DFT results

[r2SCAN+rVV10] thallium bismuth sulfide (R3̄m): ρ = 7.41 g/cm³, energy above the convex hull of competing phases = -21 meV/atom, atomization energy per atom = 3.26 eV/atom
[r2SCAN+rVV10] monoclinic potassium hexachlorotellurate: ρ = 2.72 g/cm³, energy above the convex hull of competing phases = -60 meV/atom, atomization energy per atom = 2.88 eV/atom; vs measured: K2TeCl6 (phase not stated): density = 2.68 g/cm³
[rev-vdW-DF2] AgNb2S4 (P3m1): ρ = 5.35 g/cm³, energy above the convex hull of competing phases = 11 meV/atom, electronic density of states at the Fermi level N(EF) = 0.45 per eV per atom
[r2SCAN+rVV10] bismuth sulfobromide (Pnma): ρ = 6.28 g/cm³, energy above the convex hull of competing phases = 30 meV/atom, atomization energy per atom = 2.99 eV/atom; vs measured: density = 6.83 g/cm³ (298 K, X-ray)
[r2SCAN+rVV10] InHfS3Cl (Pmma): ρ = 5.04 g/cm³, energy above the convex hull of competing phases = 87 meV/atom, atomization energy per atom = 4.68 eV/atom
[r2SCAN+rVV10] Au1 Ca1 Sb1 (F4̄3m): ρ = 7.81 g/cm³, atomization energy per atom = 3.84 eV/atom, electronic density of states at the Fermi level N(EF) = 0.01 per eV per atom
[r2SCAN] C5 Hf1 Zr4 (I4/m): ρ = 7.73 g/cm³, energy above the convex hull of competing phases = 2 meV/atom, atomization energy per atom = 7.74 eV/atom, electronic density of states at the Fermi level N(EF) = 0.13 per eV per atom
[r2SCAN] HfTaNb4 (P2/m): ρ = 10.84 g/cm³, energy above the convex hull of competing phases = 31 meV/atom, electronic density of states at the Fermi level N(EF) = 1.26 per eV per atom
[r2SCAN] LiY2CBi (P4/mmm): ρ = 6.33 g/cm³, electronic density of states at the Fermi level N(EF) = 0.17 per eV per atom
[PBEsol] Ni1 Te1 Zr1 (F4̄3m): ρ = 8.06 g/cm³, electronic density of states at the Fermi level N(EF) = 0.86 per eV per atom
[PBE] Al1 Hg1 In3 Mg5 (R3m): ρ = 5.12 g/cm³, energy above the convex hull of competing phases = 57 meV/atom, atomization energy per atom = 1.87 eV/atom, electronic density of states at the Fermi level N(EF) = 0.40 per eV per atom
[HSE06+D3] Sb2Te2Se (R3m): ρ = 6.61 g/cm³
[r2SCAN+rVV10] B2 F2 Nb1 Ti1 (P3m1): ρ = 5.25 g/cm³, energy above the convex hull of competing phases = 251 meV/atom, atomization energy per atom = 6.24 eV/atom, electronic density of states at the Fermi level N(EF) = 0.26 per eV per atom
[r2SCAN+rVV10] Ca1 Na1 Se3 Y1 (Imm2): ρ = 4.29 g/cm³, energy above the convex hull of competing phases = 18 meV/atom, atomization energy per atom = 4.72 eV/atom
[r2SCAN] Hg9 O1 (R3̄m): ρ = 12.49 g/cm³, energy above the convex hull of competing phases = 56 meV/atom, atomization energy per atom = 0.73 eV/atom, electronic density of states at the Fermi level N(EF) = 0.28 per eV per atom
[r2SCAN] GaCr3S6 (R3): ρ = 4.00 g/cm³, energy above the convex hull of competing phases = 64 meV/atom, atomization energy per atom = 4.03 eV/atom